Calculated properties

When cubic NiMoSi(110) [F-43m] (3.9 Å thin film) is calculated with PET-OMat-S (machine-learned potential), the surface energy is 1.65 J/m2.
We ran MACE-MPA-0 (machine-learned potential) on orthorhombic Al2CuCo(110) [Cmme] (4.2 Å thin film) and found that its surface energy is 1.42 J/m2.
We ran SevenNet-l3i5 (machine-learned potential) on the (010) surface of PtNiSn2 [Pnnm] (10.6 Å film) and found that its surface energy is 0.74 J/m2.
When tetragonal Ni2FeMn(110) [P4/mmm] (5.6 Å thin film) is calculated with GGA-PBEsol (remark: doubtful: it includes the strain energy of another functional's geometry), the surface energy is 2.71 J/m2.
When tetragonal Al4NiPtCo2(110) [P4/mmm] (8.0 Å thin film) is calculated with GGA-PBEsol, the surface energy is 2.04 J/m2.
When orthorhombic AlVLi2O4(100) [Pmmn] (4.0 Å thin film) is calculated with PET-OMat-S (machine-learned potential), the surface energy is 0.54 J/m2.
We ran GGA-PBEsol on hexagonal Ti2OS2(11-20) [P-6m2] (6.7 Å thin film) and found that its surface energy is 1.09 J/m2.
We ran PET-OMAD-S (machine-learned potential) on the (010) surface of YSc2AlN4 [Cm] (4.7 Å film) and found that its surface energy is 2.81 J/m2.
When orthorhombic TiHf2CN2(010) [Imm2] (9.0 Å thin film) is calculated with GGA-PBE, the surface energy is 1.42 J/m2.
We ran WC on cubic K(001) [Im-3m] (10.4 Å thin film) (remark: doubtful: it includes the strain energy of another functional's geometry) and found that its surface energy is 0.13 J/m2. Measurements on K (bcc, Im-3m) find a mean surface energy of 0.149 J/m².
When wurtzite AlN(10-10) [P6_3mc] (10.7 Å thin film) is calculated with PBE+D3(BJ) (remark: doubtful: it includes the strain energy of another functional's geometry), the surface energy is 2.66 J/m2.
We ran TPSS on tetragonal ordered PbS0.5Se0.5(110) [P4/mmm] (12.0 Å thin film) (remark: doubtful: it includes the strain energy of another functional's geometry) and found that its surface energy is 0.16 J/m2.
When rhombohedral ordered Hg0.5Zn0.5Te(11-20) [R3m] (8.9 Å thin film) is calculated with PBE+D3 (remark: doubtful: it includes the strain energy of another functional's geometry), the surface energy is 0.29 J/m2.
We ran PW91 on orthorhombic ordered Sn0.5Ge0.5O2(010) [Cmmm] (13.3 Å thin film) (remark: doubtful: it includes the strain energy of another functional's geometry) and found that its surface energy is 0.92 J/m2.
We ran PBE+D4 on the (001) surface of KNaTe [Pnma] (4.7 Å film) (remark: doubtful: it includes the strain energy of another functional's geometry) and found that its surface energy is 0.28 J/m2.
We ran vdW-DF on trigonal ordered Ga0.5Al0.5N(11-20) [P3m1] (9.4 Å thin film) (remark: doubtful: it includes the strain energy of another functional's geometry) and found that its surface energy is 2.12 J/m2.
When monoclinic NiPdSi2(010) [P2_1/m] (10.2 Å thin film) is calculated with GGA-PBE (remark: doubtful: it includes the strain energy of another functional's geometry), the surface energy is 1.62 J/m2.
We ran GGA-PBEsol on the (11-20) surface of MgCdZn2O4 [P3m1] (6.6 Å film) and found that its surface energy is 0.94 J/m2.
We ran r²SCAN on trigonal ordered Cd0.5Zn0.5Te(11-20) [P3m1] (6.6 Å thin film) and found that its surface energy is 0.25 J/m2.
When orthorhombic ordered Hf0.75Zr0.25N(100) [Imm2] (4.7 Å thin film) is calculated with PET-OMat-S (machine-learned potential), the surface energy is 2.01 J/m2.
When orthorhombic ordered Hf0.4Ti0.6N(001) [Immm] (22.9 Å thin film) is calculated with PET-OMAD-S (machine-learned potential), the surface energy is 2.80 J/m2.
When the (11-20) surface of In2PSb [P3m1] (6.6 Å film) is calculated with PET-OMAD-S (machine-learned potential), the surface energy is 0.44 J/m2.
We ran GGA-PBE on monoclinic AgKSiO3(001) [C2/c] (7.5 Å thin film) (remark: doubtful: it includes the strain energy of another functional's geometry) and found that its surface energy is 0.27 J/m2.
When cubic ordered Ta0.5Nb0.5(110) [Pm-3m] (9.3 Å thin film) is calculated with RPBE (remark: doubtful: it includes the strain energy of another functional's geometry), the surface energy is 2.05 J/m2.